Q: What does r2SCAN meta-GGA give for the lithium neptunium oxide Li$_{4}$NpO$_{5}$ in I4/m?
A: The incompressibility is 91 GPa.

Task: estimate the r2SCAN meta-GGA result for the manganese palladium silicide MnPdSi in P$\bar{6}$2m.
Answer: d(log moment)/d(log volume) 0.63 and B 142 GPa